Compound; System; Theory; Remark; Result
slab model of the orthorhombic Pca21 ZrO₂ (110) surface (free-standing, 10 cation layers); without surface passivation, polar axis along [001]; r2SCAN+rVV10; not checked against measurements; "surface stress along the cell's 5.08 Å edge (positive if tensile) -2.31 N/m; surface stress perpendicular to the cell's 5.08 Å edge (positive if tensile) 0.76 N/m; magnitude of the shear surface stress along the cell's 5.08 Å edge 0.02 N/m"
gas-phase dissociative electron attachment e⁻ + SeH(OEt) → SeH + OEt⁻; -; PBE0-D3(BJ)//ωB97X-D3(BJ); not checked against measurements; thermochemical threshold energy at 0 K 0.55 eV
SiOCH, modeled as methylated amorphous SiO₂ with 2.8 Si-CH₃ and 1.4 OH per nm²; "reaction C5H9O2* + H2 → tBuCOOH + H* at a full inhibitor layer of pivalic acid (bound by tBuCOOH + OH* → C5H9O2* + H2O; 0.7 per nm²), 1.45 nm² supercell"; r2SCAN+rVV10; "one patch of a glass that a learned potential made; the slab may have a lower form"; "H-O distance at the transition state (a bond that the reaction forms) 1.34 Å; H-Si distance at the transition state (a bond that the reaction forms) 1.73 Å; H-H distance at the transition state (a bond that the reaction breaks) 0.91 Å; O-Si distance at the transition state (a bond that the reaction breaks) 1.80 Å; lower bound on the transition state's imaginary frequency 707 cm-1; zero-point correction to the transition-state energy (relative to the separated reactants) 0.15 eV"
dissociation of adsorbed CH₃CH(CH₃)CH(CH₃)CH₃ into adsorbed CH₃CH(CH₃)C(CH₃)CH₃ and H on Ru(0001); -; RPBE//rev-vdW-DF2; -; energy of the transition state relative to the gas-phase reactant 1.82 eV